DFT results

Crystal	System	Functional	Remark	Result
the gas-phase reaction W(NtBu)2(NEtMe)2 → W(NtBu)2(NEtMe) + NEtMe	-	a collision-limit estimate on PBE0-D3(BJ)	not checked against measurements	log₁₀ of the upper-bound high-pressure-limit rate coefficient in s⁻¹ at 200 °C -17.1; log₁₀ of the upper-bound high-pressure-limit rate coefficient in s⁻¹ at 300 °C -10.4; log₁₀ of the upper-bound high-pressure-limit rate coefficient in s⁻¹ at 400 °C -5.8
gas-phase reaction AuCl(NH3) → AuCl + NH3	-	a collision-limit estimate on r2SCAN-D4//PBE0-D3(BJ)	not checked against measurements	log₁₀ of the upper-bound high-pressure-limit rate coefficient in s⁻¹ at 200 °C -4.5; log₁₀ of the upper-bound high-pressure-limit rate coefficient in s⁻¹ at 300 °C -0.7; log₁₀ of the upper-bound high-pressure-limit rate coefficient in s⁻¹ at 400 °C 2.0
gas-phase reaction AsCl2(NH2) → AsCl2 + NH2	-	a collision-limit estimate on PBE0-D3(BJ)	not checked against measurements	log₁₀ of the upper-bound high-pressure-limit rate coefficient in s⁻¹ at 200 °C -13.4; log₁₀ of the upper-bound high-pressure-limit rate coefficient in s⁻¹ at 300 °C -7.9; log₁₀ of the upper-bound high-pressure-limit rate coefficient in s⁻¹ at 400 °C -4.1
gas-phase reaction InMe2(NC4H8) → InMe2 + NC4H8	NC4H8: pyrrolidino	a collision-limit estimate on PBE0-D3(BJ)	not checked against measurements	log₁₀ of the upper-bound high-pressure-limit rate coefficient in s⁻¹ at 200 °C -7.3; log₁₀ of the upper-bound high-pressure-limit rate coefficient in s⁻¹ at 300 °C -2.6; log₁₀ of the upper-bound high-pressure-limit rate coefficient in s⁻¹ at 400 °C 0.8
gas-phase reaction GaH2(nPr) → GaH2 + nPr	-	a collision-limit estimate on ωB97M(2)//PBE0-D3(BJ)	not checked against measurements	log₁₀ of the upper-bound high-pressure-limit rate coefficient in s⁻¹ at 200 °C -15.1; log₁₀ of the upper-bound high-pressure-limit rate coefficient in s⁻¹ at 300 °C -9.2; log₁₀ of the upper-bound high-pressure-limit rate coefficient in s⁻¹ at 400 °C -5.1
gas-phase reaction BH2(OMe) → BH(OMe) + H	-	a collision-limit estimate on ωB97M-V//PBE0-D3(BJ)	not checked against measurements	log₁₀ of the upper-bound high-pressure-limit rate coefficient in s⁻¹ at 200 °C -31.7; log₁₀ of the upper-bound high-pressure-limit rate coefficient in s⁻¹ at 300 °C -23.2; log₁₀ of the upper-bound high-pressure-limit rate coefficient in s⁻¹ at 400 °C -17.2
gas-phase reaction [Ga(OMe)]2 → 2 Ga(OMe)	-	a collision-limit estimate on r2SCAN-D4//PBE0-D3(BJ)	not checked against measurements	log₁₀ of the upper-bound high-pressure-limit rate coefficient in s⁻¹ at 200 °C 4.5; log₁₀ of the upper-bound high-pressure-limit rate coefficient in s⁻¹ at 300 °C 6.9; log₁₀ of the upper-bound high-pressure-limit rate coefficient in s⁻¹ at 400 °C 8.5
gas-phase reaction Mg(OMe)2 → Mg(OMe) + OMe	-	a collision-limit estimate on PBE0-D3(BJ)	not checked against measurements	log₁₀ of the upper-bound high-pressure-limit rate coefficient in s⁻¹ at 200 °C -21.8; log₁₀ of the upper-bound high-pressure-limit rate coefficient in s⁻¹ at 300 °C -14.8; log₁₀ of the upper-bound high-pressure-limit rate coefficient in s⁻¹ at 400 °C -9.9
the gas-phase reaction AlH3(NH3) → AlH3 + NH3	-	a collision-limit estimate on CCSD(T)//PBE0-D3(BJ)	not checked against measurements	log₁₀ of the upper-bound high-pressure-limit rate coefficient in s⁻¹ at 200 °C 4.4; log₁₀ of the upper-bound high-pressure-limit rate coefficient in s⁻¹ at 300 °C 6.5; log₁₀ of the upper-bound high-pressure-limit rate coefficient in s⁻¹ at 400 °C 8.0
gas-phase reaction GeMe(NH2)3 → Ge(NH2)3 + Me	-	a collision-limit estimate on r2SCAN-D4//PBE0-D3(BJ)	not checked against measurements	log₁₀ of the upper-bound high-pressure-limit rate coefficient in s⁻¹ at 200 °C -13.9; log₁₀ of the upper-bound high-pressure-limit rate coefficient in s⁻¹ at 300 °C -8.3; log₁₀ of the upper-bound high-pressure-limit rate coefficient in s⁻¹ at 400 °C -4.4
gas-phase reaction GeCl3(OCH2CF3) → GeCl3 + OCH2CF3	-	a collision-limit estimate on ωB97M(2)//PBE0-D3(BJ)	not checked against measurements	log₁₀ of the upper-bound high-pressure-limit rate coefficient in s⁻¹ at 200 °C -20.5; log₁₀ of the upper-bound high-pressure-limit rate coefficient in s⁻¹ at 300 °C -13.4; log₁₀ of the upper-bound high-pressure-limit rate coefficient in s⁻¹ at 400 °C -8.4
gas-phase reaction GeF2Cl2 → GeFCl2 + F	-	a collision-limit estimate on PBE0-D3(BJ)	not checked against measurements	log₁₀ of the upper-bound high-pressure-limit rate coefficient in s⁻¹ at 200 °C -35.9; log₁₀ of the upper-bound high-pressure-limit rate coefficient in s⁻¹ at 300 °C -26.5; log₁₀ of the upper-bound high-pressure-limit rate coefficient in s⁻¹ at 400 °C -20.0
gas-phase reaction SiH3(NEtMe) → SiH3 + NEtMe	-	a collision-limit estimate on ωB97M-V//PBE0-D3(BJ)	not checked against measurements	log₁₀ of the upper-bound high-pressure-limit rate coefficient in s⁻¹ at 200 °C -22.5; log₁₀ of the upper-bound high-pressure-limit rate coefficient in s⁻¹ at 300 °C -15.3; log₁₀ of the upper-bound high-pressure-limit rate coefficient in s⁻¹ at 400 °C -10.3
gas-phase reaction HfMe2 → HfMe + Me	-	a collision-limit estimate on ωB97M-V//PBE0-D3(BJ)	not checked against measurements; spin-orbit coupling is treated only roughly	log₁₀ of the upper-bound high-pressure-limit rate coefficient in s⁻¹ at 200 °C -15.9; log₁₀ of the upper-bound high-pressure-limit rate coefficient in s⁻¹ at 300 °C -10.2; log₁₀ of the upper-bound high-pressure-limit rate coefficient in s⁻¹ at 400 °C -6.2
the gas-phase reaction Se(SMe)2 → Se(SMe) + SMe	-	a collision-limit estimate on CCSD(T)//PBE0-D3(BJ)	not checked against measurements	log₁₀ of the upper-bound high-pressure-limit rate coefficient in s⁻¹ at 200 °C -3.8; log₁₀ of the upper-bound high-pressure-limit rate coefficient in s⁻¹ at 300 °C 0.1; log₁₀ of the upper-bound high-pressure-limit rate coefficient in s⁻¹ at 400 °C 2.9
gas-phase reaction Ti(OMe)4(NH2Me) → Ti(OMe)4 + MeNH2	-	a collision-limit estimate on CCSD(T)//PBE0-D3(BJ)	not checked against measurements	log₁₀ of the upper-bound high-pressure-limit rate coefficient in s⁻¹ at 200 °C 11.6; log₁₀ of the upper-bound high-pressure-limit rate coefficient in s⁻¹ at 300 °C 12.8
the gas-phase reaction AlCl2(NEt2) → AlCl(NEt2) + Cl	-	a collision-limit estimate on ωB97M(2)//PBE0-D3(BJ)	not checked against measurements	log₁₀ of the upper-bound high-pressure-limit rate coefficient in s⁻¹ at 200 °C -37.3; log₁₀ of the upper-bound high-pressure-limit rate coefficient in s⁻¹ at 300 °C -27.8; log₁₀ of the upper-bound high-pressure-limit rate coefficient in s⁻¹ at 400 °C -21.1
gas-phase reaction Hf(NMe2)2(OH)2 → Hf(NMe2)2(OH) + OH	-	a collision-limit estimate on r2SCAN-D4//PBE0-D3(BJ)	not checked against measurements	log₁₀ of the upper-bound high-pressure-limit rate coefficient in s⁻¹ at 200 °C -41.0; log₁₀ of the upper-bound high-pressure-limit rate coefficient in s⁻¹ at 300 °C -30.9; log₁₀ of the upper-bound high-pressure-limit rate coefficient in s⁻¹ at 400 °C -23.8
gas-phase reaction PH2Cl → PH2 + Cl	-	a collision-limit estimate on ωB97M-V//PBE0-D3(BJ)	not checked against measurements	log₁₀ of the upper-bound high-pressure-limit rate coefficient in s⁻¹ at 200 °C -20.4; log₁₀ of the upper-bound high-pressure-limit rate coefficient in s⁻¹ at 300 °C -14.0; log₁₀ of the upper-bound high-pressure-limit rate coefficient in s⁻¹ at 400 °C -9.5
gas-phase reaction TiMe4 → TiMe3 + Me	-	a collision-limit estimate on CCSD(T)//PBE0-D3(BJ)	not checked against measurements	log₁₀ of the upper-bound high-pressure-limit rate coefficient in s⁻¹ at 200 °C -10.9; log₁₀ of the upper-bound high-pressure-limit rate coefficient in s⁻¹ at 300 °C -5.8; log₁₀ of the upper-bound high-pressure-limit rate coefficient in s⁻¹ at 400 °C -2.2
gas-phase reaction PtCl3 → PtCl2 + Cl	-	a collision-limit estimate on CCSD(T)//PBE0-D3(BJ)	not checked against measurements; spin-orbit coupling is treated only roughly; the program warned about an electronic state	log₁₀ of the upper-bound high-pressure-limit rate coefficient in s⁻¹ at 200 °C -4.2; log₁₀ of the upper-bound high-pressure-limit rate coefficient in s⁻¹ at 300 °C -0.8; log₁₀ of the upper-bound high-pressure-limit rate coefficient in s⁻¹ at 400 °C 1.5
gas-phase reaction GaEt3(NH2Me) → GaEt3 + MeNH2	-	a collision-limit estimate on ωB97M-V//PBE0-D3(BJ)	not checked against measurements	log₁₀ of the upper-bound high-pressure-limit rate coefficient in s⁻¹ at 200 °C 9.6; log₁₀ of the upper-bound high-pressure-limit rate coefficient in s⁻¹ at 300 °C 11.1; log₁₀ of the upper-bound high-pressure-limit rate coefficient in s⁻¹ at 400 °C 12.2
gas-phase reaction MoCpEt(CO)3 → MoCpEt(CO)2 + CO	-	a collision-limit estimate on PBE0-D3(BJ)	not checked against measurements	log₁₀ of the upper-bound high-pressure-limit rate coefficient in s⁻¹ at 200 °C 5.7; log₁₀ of the upper-bound high-pressure-limit rate coefficient in s⁻¹ at 300 °C 7.9; log₁₀ of the upper-bound high-pressure-limit rate coefficient in s⁻¹ at 400 °C 9.3
gas-phase reaction Hf(NHtBu)(NMe2)3 → Hf(NMe2)3 + NHtBu	-	a collision-limit estimate on PBE0-D3(BJ)	not checked against measurements	log₁₀ of the upper-bound high-pressure-limit rate coefficient in s⁻¹ at 200 °C -25.0; log₁₀ of the upper-bound high-pressure-limit rate coefficient in s⁻¹ at 300 °C -17.1; log₁₀ of the upper-bound high-pressure-limit rate coefficient in s⁻¹ at 400 °C -11.5
gas-phase reaction [Al(OH)3]2 → 2 Al(OH)3	-	a collision-limit estimate on ωB97M(2)//PBE0-D3(BJ)	not checked against measurements	log₁₀ of the upper-bound high-pressure-limit rate coefficient in s⁻¹ at 200 °C -8.1; log₁₀ of the upper-bound high-pressure-limit rate coefficient in s⁻¹ at 300 °C -3.5; log₁₀ of the upper-bound high-pressure-limit rate coefficient in s⁻¹ at 400 °C -0.3
gas-phase reaction Ru(tBu-amd)2(CO)2 → Ru(tBu-amd)2(CO) + CO	tBu-amd: N,N'-di-tert-butylacetamidinato	a collision-limit estimate on ωB97M(2)//PBE0-D3(BJ)	not checked against measurements	log₁₀ of the upper-bound high-pressure-limit rate coefficient in s⁻¹ at 200 °C -0.9; log₁₀ of the upper-bound high-pressure-limit rate coefficient in s⁻¹ at 300 °C 2.6; log₁₀ of the upper-bound high-pressure-limit rate coefficient in s⁻¹ at 400 °C 5.0
gas-phase reaction LaCp2(NCO) → LaCp2 + NCO	-	a collision-limit estimate on PBE0-D3(BJ)	not checked against measurements	log₁₀ of the upper-bound high-pressure-limit rate coefficient in s⁻¹ at 200 °C -38.3; log₁₀ of the upper-bound high-pressure-limit rate coefficient in s⁻¹ at 300 °C -28.6; log₁₀ of the upper-bound high-pressure-limit rate coefficient in s⁻¹ at 400 °C -21.8
the gas-phase reaction Sb(NHtBu)3 → Sb(NHtBu)2 + NHtBu	-	a collision-limit estimate on ωB97M-V//PBE0-D3(BJ)	not checked against measurements	log₁₀ of the upper-bound high-pressure-limit rate coefficient in s⁻¹ at 200 °C -7.9; log₁₀ of the upper-bound high-pressure-limit rate coefficient in s⁻¹ at 300 °C -2.9; log₁₀ of the upper-bound high-pressure-limit rate coefficient in s⁻¹ at 400 °C 0.7
gas-phase reaction InHCl2 → InCl2 + H	-	a collision-limit estimate on ωB97M-V//PBE0-D3(BJ)	not checked against measurements	log₁₀ of the upper-bound high-pressure-limit rate coefficient in s⁻¹ at 200 °C -15.1; log₁₀ of the upper-bound high-pressure-limit rate coefficient in s⁻¹ at 300 °C -9.6; log₁₀ of the upper-bound high-pressure-limit rate coefficient in s⁻¹ at 400 °C -5.7
the gas-phase reaction [InH2(OMe)]2 → 2 InH2(OMe)	-	a collision-limit estimate on PBE0-D3(BJ)	not checked against measurements	log₁₀ of the upper-bound high-pressure-limit rate coefficient in s⁻¹ at 200 °C -2.6; log₁₀ of the upper-bound high-pressure-limit rate coefficient in s⁻¹ at 300 °C 1.2; log₁₀ of the upper-bound high-pressure-limit rate coefficient in s⁻¹ at 400 °C 3.8
gas-phase reaction Zn(dmamp)2 → Zn(dmamp) + dmamp	dmamp: 1-dimethylamino-2-methyl-2-propoxo	a collision-limit estimate on PBE0-D3(BJ)	not checked against measurements	log₁₀ of the upper-bound high-pressure-limit rate coefficient in s⁻¹ at 200 °C -20.9; log₁₀ of the upper-bound high-pressure-limit rate coefficient in s⁻¹ at 300 °C -13.4; log₁₀ of the upper-bound high-pressure-limit rate coefficient in s⁻¹ at 400 °C -8.1
gas-phase reaction PCl2(SMe) → PCl2 + SMe	-	a collision-limit estimate on r2SCAN-D4//PBE0-D3(BJ)	not checked against measurements	log₁₀ of the upper-bound high-pressure-limit rate coefficient in s⁻¹ at 200 °C -8.5; log₁₀ of the upper-bound high-pressure-limit rate coefficient in s⁻¹ at 300 °C -3.8; log₁₀ of the upper-bound high-pressure-limit rate coefficient in s⁻¹ at 400 °C -0.5